Computed values

Formula, Case, Method, Remark, Surface stress along the cell's 5.20 Å edge (positive if tensile) [N/m], Surface stress perpendicular to the cell's 5.20 Å edge (positive if tensile) [N/m], Magnitude of the shear surface stress along the cell's 5.20 Å edge [N/m]
"freestanding (11-20)-oriented film of wurtzite ZnO (P63mc, 10 cation layers thick)", HCl uptake: 1 per 29 Å² per face, r2SCAN+rVV10, not checked against measurements, -0.39, -0.55, 0.01
"substrate-free HfO2 film 6 cation layers thick, cut parallel to the (100) plane of the non-polar Pbcn crystal", "planes indexed using lattice constants 4.9, 5.7, 5.2 Å, after adsorption of 2 H2O on each face of the 30 Å² cell", r2SCAN+rVV10, not checked against measurements, -1.74, -0.19, 0.00